Si0.5Ge0.5(100)(2×1) with one Cl per dimer atom, after Cl-to-F exchange of 4.9 Cl/nm² (surface area of 1.23 nm² per cell) was studied in r2SCAN+rVV10 (remark: a rebuilt layer, which a real surface needn't reach; one random arrangement of the alloy), where its mean net atomic charge (Bader) before modification, surface Si that gains 1 added F neighbours equals 0.94 e, its mean net atomic charge (Bader) after modification, surface Si with 1 added F neighbours equals 1.01 e, its bond distance before modification, averaged over the intact back bonds to the Ge and Si neighbors of surface Si that goes on to bind 1 added F equals 2.398 Å and its mean interatomic distance along the retained back-bonds between surface Si bound to 1 newly introduced F and its Ge and Si neighbours, following modification equals 2.482 Å. Within optB88-vdW//rev-vdW-DF2, SiI3OC(CH3)(CHC(CH3)(O)) adsorbed on Si-terminated MnP-type RhSi(011) (axes b < a < c) (remark: the same calculation in rev-vdW-DF2 missed its lab check; a lower, chelated state may have been missed) is found to have an adsorption energy (negative values indicate binding) of -2.66 eV and a formation energy w.r.t. CH4(g), H2O(g), SiH4(g), HI(g) and H2(g) of 0.04 eV. an antiparallel bilayer of SnS2 in AbC AcB stacking (under a vertical pressure of 1 GPa, sites lettered from the bottom, anions in capitals) was studied in optB86b-vdW (remark: not checked against measurements; sensitive to the choice of valence shells), where its d_int (distance between the layers' facing atomic planes) equals 2.787 Å. An O atom (bonded to 3 In and 1 Ga; 2.81 Å from the defect) at an O vacancy holding one H (charge +1; as H on metal; the missing O was bonded to 3 In and 1 Ga; nearest metals Ga at 1.9 Å, In at 2.2 Å, In at 2.4 Å, In at 2.6 Å and Ga at 3.6 Å) in amorphous InGaZnO4 was studied in r2SCAN meta-GGA (remark: such values missed their lab check; a learned potential made the glass; the sign means little, as η is near 1), where its C_Q(¹⁷O) equals -2.50 MHz and its EFG asymmetry parameter η equals 0.92. the reaction iPr-amd* → CH3CH(CH3)NC(CH3)NC(CH3)CH3* + H* on Co/Si-terminated CoSi(100) (iPr-amd: N,N'-diisopropylacetamidinate) was studied in optB88-vdW//rev-vdW-DF2 (remark: the same calculation in rev-vdW-DF2 missed its lab check), where its E_a from the adsorbed reactant equals 0.97 eV. Within HSE06 (partly with r2SCAN force constants) + T-matrix and Boltzmann transport, oxygen vacancies in alpha-Al2O3 [#167] (+2 charge state, 1 × 10²⁰ defects per cm³, excluding phonon scattering by free carriers) (remark: the same calculation in r2SCAN missed its lab check on dopants that give free carriers; the defect's scattering is probably a little low; a lower structure may have been missed; this charge state may not be the stable one) is found to have a 300 K lattice thermal conductivity k_⊥c of 30.8 W/(m·K) and a c-axis lattice thermal conductivity κ_L at 300 K of 31.8 W/(m·K). the reaction C2H2* → 2 CH* on Si-terminated C54-TiSi2(111) was studied in r2SCAN+rVV10//rev-vdW-DF2 (remark: the same calculation in rev-vdW-DF2 missed its lab check), where its E_a from the adsorbed reactant equals 1.28 eV and its saddle-point energy with respect to the gaseous reactant equals -1.33 eV. An In atom (bonded to 5 O; to 6 O without the defect; 3.45 Å from the defect) at interstitial H (charge +1; as a hydroxyl; nearest metals Zn at 2.3 Å, Zn at 2.6 Å, In at 2.6 Å, In at 2.6 Å and Ga at 2.8 Å) in amorphous phase of In-Ga-Zn-O with 5:1:3 cation stoichiometry was studied in r2SCAN meta-GGA (remark: such values missed their lab check, which had only other elements; a learned potential made the glass), where its C_Q (e²qQ/h) of ¹¹⁵In equals 139 MHz and its EFG asymmetry parameter η equals 0.25. the aqueous cleavage of the Si-Cl bond of SiCl(OH)2-Cl by HF (3 further explicit waters, etchant at 1 mol/L, associative path) was studied in ωB97M-V/C-PCM//B3LYP-D4 (remark: this method missed its lab check; the change with temperature is unreliable), where its decadic logarithm of the Eyring–Polanyi rate per bond in s⁻¹ at 80 °C with etchant at 1 mol dm⁻³ equals 4.2. the gas-phase reaction GeH3(iBu) → GeH4 + Me2C=CH2 was studied in PBE0-D3(BJ) (remark: not checked against measurements), where its ΔH‡_298K for a single step equals 356.5 kJ/mol and its Δ‡S (one step, 298 K, 1 bar) equals -8 J/(mol K). Within ωB97X-D3(BJ), the transition state of the gas-phase protolysis Ti(N(CH3)2)4 + NH3 → Ti(N(CH3)2)3(NH2) + HN(CH3)2 (singlet path) is found to have a bond-breaking Ti···N distance of 2.15 Å, a breaking-bond Ti-N MBO of 0.58, a bond-breaking H···N distance of 1.30 Å, a breaking-bond H-N MBO of 0.48, a forming Ti–N bond length of 2.21 Å and a Mayer bond order of the incipient Ti···N bond of 0.63. A freestanding 0.8-nm-thick (0001)-oriented thin film of MoP [#187] (5 atomic layers thick, Mo-terminated top and bottom, top side covered with 5.5 ordered H adatoms per nm²) was studied in r2SCAN meta-GGA (remark: magnetic here, unlike the bulk, perhaps spuriously), where its vertical distance of hydrogen above the slab's uppermost atom equals 0.72 Å and its shortest H–Mo adsorbate–substrate distance equals 2.02 Å.